PET-OMAD-S (machine-learned potential) run on Ga5AlN6 [Cm] finished: formation energy from the elements = -0.76 eV atom⁻¹
PBEsol run on 2H-silicon carbide [P6₃mc, no. 186], B4-type starting model (remark: doubtful: it includes the strain energy of another functional's geometry) finished: formation energy from the elements = -0.27 eV atom⁻¹; vs expt.: SiC (phase not stated): formation enthalpy = -65.3 kJ/mol (298 K, marked uncertain)
PBEsol run on Ca3SiSe [P3m1] finished: formation energy from the elements = -0.82 eV atom⁻¹
PBE run on Tl₂SnPbI₆ [P4/m, no. 83] finished: formation energy from the elements = -0.69 eV atom⁻¹
PBEsol run on Mg₂Sb₂O₇ [C2/m, no. 12] finished: formation energy from the elements = -1.89 eV atom⁻¹
WC run on Sn₃GeO₈ [Pmm2, no. 25] (remark: doubtful: it includes the strain energy of another functional's geometry) finished: formation energy from the elements = -1.58 eV atom⁻¹
r2SCAN run on Na₃LiCl₄ [P4̄3m, no. 215] finished: formation energy from the elements = -2.00 eV atom⁻¹
rSCAN run on Cd₃MgZnSeTe₄ [C222, no. 21] (remark: doubtful: it includes the strain energy of another functional's geometry) finished: formation energy from the elements = -0.68 eV atom⁻¹
PBE+D3(BJ) run on ReSTe [P6̄m2, no. 187] finished: formation energy from the elements = -0.07 eV atom⁻¹
PBEsol run on MgPt₃O₆ [Cmmm, no. 65] finished: formation energy from the elements = -1.05 eV atom⁻¹
PET-OMAD-S (machine-learned potential) run on TiVCN [R3m] finished: formation energy from the elements = -1.19 eV atom⁻¹
r2SCAN run on Ga₄AlBN₆ [P3m1, no. 156] finished: formation energy from the elements = -0.72 eV atom⁻¹
PBE run on PdSe [P63/mmc] (remark: doubtful: it includes the strain energy of another functional's geometry) finished: formation energy from the elements = -0.21 eV atom⁻¹
PBE+U run on KMnTa2O7 [Pmc21] finished: formation energy from the elements = -2.82 eV atom⁻¹
MACE-MPA-0 (machine-learned potential) run on Mn₅Co₃ [Im3̄m, no. 229] finished: formation energy from the elements = -0.02 eV atom⁻¹
PBEsol run on Ti₂W₂CN [I4̄m2, no. 119] finished: formation energy from the elements = -0.61 eV atom⁻¹
r²SCAN+D3(BJ) run on BiSbSe₃ [Cm, no. 8] (remark: doubtful: it includes the strain energy of another functional's geometry) finished: formation energy from the elements = -0.31 eV atom⁻¹
LDA run on 1T-SnSSe finished: formation energy from the elements = -0.40 eV atom⁻¹
LDA run on Ti₃NbAl₂C₂ [P3̄m1, no. 164], P3̄m1 atomic arrangement with 17% mixed pairs finished: formation energy from the elements = -0.74 eV atom⁻¹
LDA run on SrAl2ZrO6 [R32] (remark: doubtful: it includes the strain energy of another functional's geometry) finished: formation energy from the elements = -3.40 eV atom⁻¹
AM05 run on Cd₅S₃Se₂ [Cm, no. 8] (remark: doubtful: it includes the strain energy of another functional's geometry) finished: formation energy from the elements = -0.59 eV atom⁻¹
MACE-MPA-0 (machine-learned potential) run on NbTa₂Al₆ [C222, no. 21] finished: formation energy from the elements = -0.19 eV atom⁻¹
PBE run on LiCrSSe [R3m, no. 160] finished: formation energy from the elements = -0.91 eV atom⁻¹
PBE run on MgAu₄Sn [F4̄3m, no. 216] finished: formation energy from the elements = -0.16 eV atom⁻¹
LDA run on SnGeSi₂O₈ [C2/m, no. 12] (remark: doubtful: it includes the strain energy of another functional's geometry) finished: formation energy from the elements = -2.47 eV atom⁻¹
r2SCAN run on Ge₅SiN₈ [Pm, no. 6] (remark: doubtful: it includes the strain energy of another functional's geometry) finished: formation energy from the elements = -0.33 eV atom⁻¹
WC run on CoCu [R3̄m, no. 166] finished: formation energy from the elements = 0.15 eV atom⁻¹
PBEsol run on BaB₂ZrO₆ [R3̄, no. 148] finished: formation energy from the elements = -2.99 eV atom⁻¹
r2SCAN run on In₂SeS [P6̄m2, no. 187] (remark: doubtful: it includes the strain energy of another functional's geometry) finished: formation energy from the elements = -0.69 eV atom⁻¹
optB88-vdW run on SnSi4C2Ge3 [Cm] (remark: doubtful: it includes the strain energy of another functional's geometry) finished: formation energy from the elements = 0.24 eV atom⁻¹
PBE run on HfZrS4 [Pc] (remark: doubtful: it includes the strain energy of another functional's geometry) finished: formation energy from the elements = -1.56 eV atom⁻¹
PBEsol run on HfZr₃C₄ [Pm3̄m, no. 221] finished: formation energy from the elements = -0.96 eV atom⁻¹